Computed values

| compound | symmetry | functional | result | measured |
|---|---|---|---|---|
| CuS2 | P-3 | r²SCAN | crystal density 3.92 g/cc; decomposition energy (negative if stable) 121 meV/atom; cohesive energy (E_coh) 3.34 eV/atom; D(EF) 0.35 per eV per atom | CuS2 (pyrite type, Pa-3): density = 4.24 g/cm³ |
| Sr2LuPaO6 | No. 14 | r²SCAN | crystal density 7.38 g/cc; decomposition energy (negative if stable) -31 meV/atom; cohesive energy (E_coh) 6.78 eV/atom | - |